Simulation summary

Task: estimate the transition-state theory on rev-vdW-DF2//r2SCAN+rVV10 result for the reaction RuO4 → RuO3* + O* at a full inhibitor layer of butylphosphonic acid (bound by BuPO3H2 → PC4H10O3* + ½ H2; 5.7 per nm²) on clean Ru(0001) surface (surface cell area 1.57 nm², p = 10 Pa) (remark: not checked against measurements; each molecule is taken to wait as the bound ion; from a constrained structure, not a true saddle; includes a rearrangement of the surface; other bonds change too; the adsorbed precursor is ionized, so this holds only at about one per cell; the inhibitors move aside, over an unknown barrier; the reference layer relaxed to a lower form; the top may be a constrained point on the way into the layer; with estimated vibrations).
Answer: log10(net TOF / s⁻¹) at 150 °C, without competing reactions -21.5, log10(net TOF / s⁻¹) at 250 °C, without competing reactions -17.2 and log10(net TOF / s⁻¹) at 350 °C, without competing reactions -14.3